| formula | symmetry | functional | incompressibility [GPa] |
|---|---|---|---|
| Cd2SPo | No. 122 | WC | 48 |
| Ba2SrAg | R3m | PET-MAD-S 1.6 (machine-learned potential) | 11 |
| CuBSSe | I212121 | PET-OMat-S (machine-learned potential) | 99 |
| CoCr3Te8 | No. 12 | rVV10 | 41 |
| ZrSc4Mg | No. 123 | DFT (PBEsol) | 59 |
| AgMgP | No. 216 | PET-OMat-S (machine-learned potential) | 56 |
| AgBC4P4 | No. 215 | HSE06 hybrid DFT | 25 |
| RuFeP2 | No. 5 | r2SCAN meta-GGA | 212 |
| Ga3Al2P2As3 | No. 8 | PET-OMAD-S+D3(BJ) (machine-learned potential) | 76 |
| MgBa5 | No. 123 | DFT (PBEsol) | 10 |
| titanite-type AlCaSiO4F | - | SevenNet-l3i5 (machine-learned potential) | 116 |
| Ti2Nb2C3 | C2/m | DFT (PBEsol) | 225 |
| TlLa2NaSe2S2 | No. 10 | WC | 42 |
| SnMgRb2Te4 | No. 121 | SevenNet-l3i5 (machine-learned potential) | 16 |
| C40 TaGe2 | - | DFT (PBEsol) | 166 |
| CaPdGa2Si | C2 | PET-OMat-S (machine-learned potential) | 74 |